When Ba2ScO4 in I4/mmm is calculated with DFT-r2SCAN, the bulk modulus is 96 GPa. When tetragonal CeGeSi in I4_1md is calculated with DFT-r2SCAN, the bulk modulus is 68 GPa. We ran DFT-r2SCAN on monoclinic Cu3GeLi in P2_1/m and found that its bulk modulus is 108 GPa. We ran DFT-r2SCAN on monoclinic CaGd4O7 in C2/m and found that its bulk modulus is 132 GPa. When AgHgCdAlS4 in I-4 is calculated with r2SCAN+rVV10, the bulk modulus is 67 GPa. We ran DFT-r2SCAN on T2-phase B2GeNb5 and found that its bulk modulus is 221 GPa. When orthorhombic Cu3O5Sr2 in Cmmm is calculated with r2SCAN+U, the bulk modulus is 115 GPa. When CaCe2ThN4 in I4/mmm is calculated with DFT-r2SCAN, the bulk modulus is 122 GPa. We ran DFT-r2SCAN on cubic AlNi2Sc in Fm-3m and found that its bulk modulus is 145 GPa. We ran DFT-r2SCAN on X2-scandium oxyorthosilicate and found that its bulk modulus is 134 GPa. When monoclinic lithium orthoantimonate in P2/c is calculated with r2SCAN+rVV10, the bulk modulus is 101 GPa. When stannite CFTS is calculated with DFT-r2SCAN, the bulk modulus is 76 GPa. We ran r2SCAN+rVV10 on orthorhombic Cd3SSe2 in Cmc2_1 and found that its bulk modulus is 57 GPa. We ran DFT-r2SCAN on orthorhombic Na2Se5Sn2 in Pbca and found that its bulk modulus is 20 GPa. We ran DFT-r2SCAN on orthorhombic OSc2Se2 in Pnma and found that its bulk modulus is 80 GPa. We ran DFT-r2SCAN on monoclinic Br4CaLi2 in C2/m and found that its bulk modulus is 15 GPa. We ran DFT-r2SCAN on monoclinic CrMg2Nb2O8 in C2/c and found that its bulk modulus is 140 GPa. When ScFe2Si2 in Pbcm is calculated with DFT-r2SCAN, the bulk modulus is 147 GPa. When monoclinic Au2CuLa2 in C2/m is calculated with DFT-r2SCAN, the bulk modulus is 64 GPa. We ran DFT-r2SCAN on monoclinic PdPt2Si in C2/m and found that its bulk modulus is 201 GPa. We ran DFT-r2SCAN on ZrMnFe in Amm2 and found that its bulk modulus is 107 GPa. We ran r2SCAN+rVV10 on HgCd2Se3 in Imm2 and found that its bulk modulus is 54 GPa. When orthorhombic InS4Sn2 in Cmmm is calculated with DFT-r2SCAN, the bulk modulus is 53 GPa. We ran r2SCAN+rVV10 on tetragonal BaK2SnTe4 in I-42m and found that its bulk modulus is 20 GPa. We ran DFT-r2SCAN on tetragonal ordered TiGa1.5Al0.5 in I-4m2 and found that its bulk modulus is 118 GPa. We ran DFT-r2SCAN on orthorhombic cobalt chromate in Cmcm and found that its bulk modulus is 84 GPa. We ran DFT-r2SCAN on orthorhombic CoFeMg in Imma and found that its bulk modulus is 113 GPa. We ran r2SCAN+U+rVV10 on ZrSnO3 in R-3 and found that its bulk modulus is 40 GPa. When rhombohedral Bi4SeTe2 in R-3m is calculated with r2SCAN+D4, the bulk modulus is 32 GPa. We ran DFT-r2SCAN on Ta4FeGa in P3m1 and found that its bulk modulus is 191 GPa. We ran DFT-r2SCAN on tetragonal Ag3GeS4 in I-42m and found that its bulk modulus is 63 GPa. We ran DFT-r2SCAN on InAlSb2 in R3m and found that its bulk modulus is 49 GPa.